Simulation summary

## Ca2AgPdZn in C2/c
optB88-vdW results
remark: doubtful: it includes the strain energy of another functional's geometry
ΔE_mix vs. Immm Ca2Pd2Zn and Immm Ca2Ag2Zn: 8.832 meV/atom